First-principles data

formula & space group & system & method & shortest Sc–O separation, defect charge +1 [Å] & off-center displacement of Sc (charge state +1) [Å] & shortest Sc–O separation, defect charge -1 [Å] & off-center displacement of Sc (charge state -1) [Å] \\
\hline
HfZrO4 & P21 & Sc on Hf's site, an ordered alloy & HSE & 2.00 & 0.29 & 2.06 & 0.03 \\